{"formula": "Li4CuCl5", "sg": "Cmmm", "xc": "r2SCAN+rVV10", "magnetic moment [Bohr magnetons per atom]": 0.00}
{"formula": "ThRh2Ge2", "sg": "#139", "xc": "r2SCAN", "min. plasma freq. over all directions [eV]": 3.25, "largest plasma energy ħω_p along any direction [eV]": 4.59, "RMS Fermi velocity v_F,rms [10⁵ m/s]": 3.83, "product of bulk resistivity and electron mean free path [10⁻¹⁶ Ω m²]": 14.8, "product of bulk resistivity and mean free path along the most favourable axis [10⁻¹⁶ Ω m²]": 11.1, "(ρλ)_max (worst axis) [10⁻¹⁶ Ω m²]": 17.9}
{"formula": "FeOs3", "sg": "#194", "xc": "r2SCAN", "magnetic moment [Bohr magnetons per atom]": 0.00}
{"formula": "CaLu3Pd4", "sg": "Im-3m", "case": "wavelength: 633, thickness: 10", "xc": "PBEsol", "volume-normalized absorption cross-section of a small spherical particle in water, averaged over λ = 700–1350 nm [μm² per μm³]": 5.2, "mean interband contribution to Im ε between 800 and 2500 nm": 14.9}
{"formula": "LiGaPo2", "sg": "#115", "xc": "r2SCAN+rVV10", "magnetic moment [Bohr magnetons per atom]": 0.00}
{"formula": "BeMn2Si2O7", "sg": "#113", "xc": "r2SCAN", "highest magnetic moment on any atom [Bohr magnetons]": 4.30, "magnetisation μ_0M [T]": 0.00, "lowest energy among non-FM spin configurations, referenced to FM [meV per magnetic atom]": -5}
{"formula": "stannite-type Cu2ZnSiTe4", "xc": "r2SCAN+rVV10", "electron density-of-states effective mass [m_e]": 0.36, "electron effective mass in the lightest direction [m_e]": 0.21, "heaviest principal electron mass [m_e]": 0.28, "interband spacing to the next-higher band at the electron band edge [eV]": 1.20, "density of states effective mass of holes m_dh [m_e]": 0.95, "hole effective mass in the lightest direction [m_e]": 0.41}
{"formula": "ZnICl", "sg": "#144", "xc": "r2SCAN+rVV10", "magnetic moment [Bohr magnetons per atom]": 0.00}
{"formula": "NaGaSeS", "sg": "#46", "xc": "r2SCAN+rVV10", "remark": "without LO-TO splitting", "ω_max(Γ) [cm⁻¹]": 364}
{"formula": "K8Li6Be6GeF30", "sg": "#200", "xc": "r2SCAN+rVV10", "static dielectric constant ε_0": 3.7}
{"formula": "LuHfO3F", "sg": "P-1", "xc": "r2SCAN", "mean atomic volume [Å³ per atom]": 12.3}
{"formula": "CsKZrF6", "sg": "#216", "xc": "r2SCAN", "mean atomic volume [Å³ per atom]": 22.0}
{"formula": "GaSi3P", "sg": "#31", "xc": "DD-RSH-CAM with spin-orbit coupling", "calculated E_gap [eV]": 1.36}
{"formula": "Ba2LaTaO6", "sg": "#148", "xc": "HSE06", "calculated direct gap E_g^dir [eV]": 5.30, "density [g/cm^3]": 7.12, "energy relative to competing phases [meV atom⁻¹]": -13}
{"formula": "AgCu2S2", "sg": "P-421m", "xc": "r2SCAN, from the optical spectrum", "intraband plasma energy ħω_p [eV]": 2.07}
{"formula": "Sc2Zr2OsPt3", "sg": "#224", "xc": "r2SCAN", "density [g/cm^3]": 12.16, "energy relative to competing phases [meV atom⁻¹]": 130, "atomization energy per atom [eV per atom]": 6.56, "N(E_F) [per eV per atom]": 0.66}
{"formula": "KGeI3", "sg": "#9", "xc": "r2SCAN+rVV10", "density [g/cm^3]": 4.38, "energy relative to competing phases [meV atom⁻¹]": 10, "atomization energy per atom [eV per atom]": 2.72}
{"formula": "RbBa2LuSi2O8", "sg": "#15", "xc": "r2SCAN", "magnetic moment [Bohr magnetons per atom]": 0.00}
{"formula": "ferruccite (NaBF4)", "xc": "HSE06", "calculated E_gap [eV]": 10.25}
{"formula": "TbAgS2", "sg": "#113", "xc": "r2SCAN", "remark": "4f moments left out", "magnetic moment [Bohr magnetons per atom]": 0.00}
{"formula": "SrBrCl", "sg": "P4/nmm", "xc": "PBEsol, of the electrons alone", "n": 1.893, "Δn": 0.012}
{"formula": "SrTl2Pb", "sg": "#123", "case": "wavelength: 532, thickness: 10", "xc": "PBEsol, from the optical spectrum", "intraband plasma energy ħω_p [eV]": 6.94}
{"formula": "ordered SrCd0.5Zn1.5P2", "sg": "#6", "xc": "r2SCAN", "electron density-of-states effective mass [m_e]": 0.56, "electron effective mass in the lightest direction [m_e]": 0.15, "heaviest principal electron mass [m_e]": 3.53, "interband spacing to the next-higher band at the electron band edge [eV]": 0.22, "density of states effective mass of holes m_dh [m_e]": 0.57, "hole effective mass in the lightest direction [m_e]": 0.28}
{"formula": "NaCaF3", "sg": "#161", "xc": "r2SCAN+rVV10", "mean atomic volume [Å³ per atom]": 14.3}
{"formula": "Y3Pd20Si6", "sg": "Fm-3m", "xc": "r2SCAN", "mean atomic volume [Å³ per atom]": 15.7}
{"formula": "CsLi2As", "sg": "#59", "xc": "r2SCAN+rVV10", "magnetic moment [Bohr magnetons per atom]": 0.00}
{"formula": "Zr3Sn", "sg": "#221", "xc": "r2SCAN", "300 K resistivity of 8-nm-wide square nanowires calculated with the r²SCAN functional [uOhm cm]": 76.2}
{"formula": "Cs3VO4", "sg": "#44", "xc": "r2SCAN+rVV10", "density [g/cm^3]": 4.62, "energy relative to competing phases [meV atom⁻¹]": 38, "atomization energy per atom [eV per atom]": 4.71}
{"formula": "Na2CuP", "sg": "#63", "xc": "r2SCAN+rVV10", "max(⟨m_e*⟩, ⟨m_h*⟩) [m_e]": 0.72}
{"formula": "CaCoRuAs2", "sg": "#119", "xc": "r2SCAN", "magnetic moment [Bohr magnetons per atom]": 0.00}
{"formula": "Pb3TeSe2", "sg": "P-3m1", "xc": "derived from perturbation theory for the dielectric response (r2SCAN)", "highest principal index of refraction": 4.43, "average Born effective charge of Pb [e]": 5.13}
{"formula": "Ba2AuSb", "sg": "Fm-3m", "xc": "HSE06", "ε_inf": 14.59, "wavenumber of the lowest optical phonon at the Γ point [cm⁻¹]": 40, "highest zone-centre phonon wavenumber with the longitudinal-optical (LO) correction [cm⁻¹]": 124}